PET-MAD-S 1.6 (machine-learned potential) predicts that a neutral vacant cadmium site in rhombohedral Cd$_{2}$NF (#166) (28-atom supercell, referenced to the pure elements) has a formation energy E$_{f}$ of 1.4 eV. PET-OMat-S (machine-learned potential) gives a neutral Sb-on-As antisite (next to 4 In) in InAlAsSb (P3m1) (36-atom cell, from the pure elements) a formation energy E$_{f}$ of 0.4 eV. MACE-MPA-0 (machine-learned potential) predicts that a neutral vacant nitrogen site (site 6 of 6) in monoclinic ordered YSc$_{1.5}$In$_{0.5}$N$_{3}$ (#6) (36-atom supercell, referenced to the pure elements) has a formation energy E$_{f}$ of 2.4 eV. PBE predicts that a neutral Ba vacancy (16-fold site) in K2BaSi4 (Ima2) (28-atom cell, from the pure elements) has a formation energy E$_{f}$ of 2.6 eV. PBE+D3 predicts that a neutral native tellurium interstitial in monoclinic Cd$_{6}$S$_{3}$Se$_{2}$Te (#8) (36-atom supercell, referenced to the pure elements) (remark: doubtful: it includes the strain energy of another functional's geometry) has a formation energy E$_{f}$ of 2.2 eV. PBEsol predicts that a neutral vacant carbon site (next to 1 Hf, 2 Mo and 3 Ti) in monoclinic Ti$_{2}$HfMoC$_{4}$ (#10) (32-atom supercell, referenced to the pure elements) (remark: doubtful: it includes the strain energy of another functional's geometry) has a formation energy E$_{f}$ of -0.1 eV. vdW-DF gives a neutral zinc antisite on the phosphorus site in chalcopyrite zinc germanium diphosphide (#122) (32-atom supercell, referenced to the pure elements) (remark: doubtful: it includes the strain energy of another functional's geometry) a formation energy E$_{f}$ of 1.9 eV. PBEsol predicts that a neutral native antimony interstitial in CuPt-ordered GaAs$_{0.5}$Sb$_{0.5}$ (#160) (28-atom supercell, referenced to the pure elements) has a formation energy E$_{f}$ of 2.9 eV.